{"compound": "N₂ as a molecular interstitial in an amorphous oxide with cation composition Ga:Zn = 1:1", "system": "mean of sites neighboring voids, εF at the CBM, chemical potential set by N₂ gas", "method": "HSE06", "remark": "a learned potential made the glass; not checked against measurements; without dispersion", "formation energy (charge 0) [eV]": 1.22}
{"compound": "amorphous AlOF", "system": "ligand transfer F* + GaCl3 → Cl* + GaFCl2, which hands Cl to a top Al atom (originally bonded to 4 F and 2 O), 1.39 nm² cell", "method": "rev-vdW-DF2//r2SCAN+rVV10", "remark": "not checked against measurements; one site of one small amorphous model; the starting site has a lower form", "adsorption energy before reaction (negative if bound) [eV]": -1.16, "reaction energy (from the separated reactants to the separated products) [eV]": 0.66}
{"compound": "wurtzite AlN co-doped with Ca (8.33% of cation sites) and Zr (8.33% of cation sites)", "system": "(0001)-oriented film at +3% epitaxial strain, biaxial, one Al₄₀Ca₄Zr₄N₄₈ special quasirandom structure, uniform switching through the hexagonal layered (h-BN-type) phase", "method": "HSE06 on r2SCAN+rVV10 geometries", "calculated band gap (at the transition state) [eV]": 2.67}
{"compound": "wurtzite ZnO", "system": "Tc at the Zn position, charge +2, spin 1/2, about Cs symmetry, nucleus: O with 3 Zn at 2.02 Å and 1 Tc at 2.09 Å, 2.09 Å from the atom with the most spin", "method": "r2SCAN on HSE06 geometries", "remark": "the ground state is unsure; rough, as it's sensitive to the k-mesh; in a test radical the isotropic part was over 25% off the all-electron value", "isotropic ¹⁷O hyperfine coupling a [MHz]": -4.46, "axial ¹⁷O hyperfine coupling b (A∥ = a + 2b) [MHz]": -5.74}